Formula; Symmetry; Functional; Calculated smallest direct gap [eV]
RbBaAlF6; P63mc; HSE06; 10.09